Calculated properties

* orthorhombic MgGeN2 (Pna2_1), -2% biaxial strain in the (001) plane: PET-OMat-S+D3(BJ) (machine-learned potential) volume per atom 11.5 A^3/atom
* cubic AlPtFeMn (F-43m): GGA-PBEsol net magnetic moment μ 1.01 Bohr magnetons per atom
* orthorhombic Ni2PtTiSi8 (Cmmm): GGA-PBEsol volume per atom 14.5 A^3/atom
* monoclinic Ge3Si13 (Cm), +2% uniaxial strain along [100]: GGA-PBE a-axis lattice constant 26.14 Å, b lattice parameter 3.893 Å, c-axis lattice parameter 6.747 Å, ρ 2.832 g/cm^3, mean nearest-neighbor separation 2.388 Å, shortest bond length from Si to its first coordination sphere 2.366 Å
* In3Al3N4As2 (P3m1), +1.5% biaxial strain in the (0001) plane: DFT-LDA DOS near EF (about ±0.4 eV) 0.062 states/eV per atom
* rhombohedral HgCdSeTe (R3m), +3% biaxial strain in the (0001) plane: PET-MAD-S 1.6 (machine-learned potential) strain energy 12.48 meV per atom, average in-plane stress (tensile positive) 2.080 GPa
* monoclinic Sc2ZnSe2Te2 (C2): GGA-PBEsol (remark: doubtful) electron effective mass m* 0.59 mₑ
* MoO3-II, -0.5% uniaxial strain along [010]: DFT-LDA strain energy 0.250 meV per atom, tension-positive uniaxial stress -1.286 GPa